{"compound": "tetragonal Cd2SnGeP4", "space_group": "I-4, no. 82", "method": "r²SCANh, of the electrons alone, at long wavelengths", "birefringence": 0.024, "refractive index": 3.139}
{"compound": "orthorhombic AlTa2O6", "space_group": "Cmmm, no. 65", "method": "r²SCAN0, of the electrons alone, at long wavelengths", "birefringence": 0.356, "refractive index": 2.191}